* S5 Te3 V2 W2 (Pm): r2SCAN+D3(BJ) minimum first-shell distance around V 2.306 angstrom, longest V–neighbour distance in the first coordination sphere 2.387 angstrom
* Ba1 O8 V3 (C2/m): r2SCAN minimum first-shell distance around V 1.664 angstrom, longest V–neighbour distance in the first coordination sphere 1.910 angstrom
* high-temperature trivanadium pentoxide: r2SCAN minimum first-shell distance around V 1.826 angstrom, longest V–neighbour distance in the first coordination sphere 2.129 angstrom
* Al5 Cr2 V2 (Immm), +2% biaxial (001) strain at constant perpendicular cell length: PBEsol (remark: doubtful) minimum first-shell distance around V 2.397 angstrom